DFT results

At the one-shot HSE06 on r2SCAN+rVV10 orbitals and geometries level, a T-phase (P42/nmc) HfO2 (101) film with 6 layers of metal ions and vacuum on both sides (indexed on a 3.6 × 3.6 × 5.2 Å cell, bare, doped with 1 Al for Hf and 1 F for O per 45 Å² cell, dopants in the middle layers) (remark: not checked against measurements; the doped film is only metastable) shows a solution energy (taking up corundum and HF and giving off monoclinic HfO2 and H2O) of 0.201 eV per Al.

According to r2SCAN on r2SCAN+rVV10 geometries, a freestanding (001)-oriented ZrO2 thin film 6 cation layers thick, cut from the ferroelectric orthorhombic Pca2_1 phase (polar axis along c, 1×2 supercell (53 Å²) with 2 OH⁻ adsorbed on the positive surface and 2 H⁺ on the negative surface, 2 Al substituting for Zr and 1 oxygen vacancy, dopants in the outermost cation layer of the negative polar surface) (remark: not checked against measurements; includes a lasting rearrangement of the host) has a dopant solution energy with corundum Al2O3 and monoclinic ZrO2 as reservoirs of 0.074 eV per Al.